First-principles data

Task: estimate the r2SCAN ΔSCF on r2SCAN+rVV10 geometries result for a Cl atom (bonded to Ge of the surface) of reacted BCl3 (split into BCl2HO (with OH from the slab, with no bond to the surface) and Cl (on Ge)) on OH/H-terminated Ge(100)-(2×1) (one of each per dimer, all OH on the same side of the dimer row) (coverage 0.78 × 10¹⁴ cm⁻²) (remark: its lab check passed, but had no case like this; other products may be lower).
Answer: Cl 2p3/2 binding energy (referenced to the vacuum level of the adsorbate-free surface, calibrated to one measured line) 203.28 eV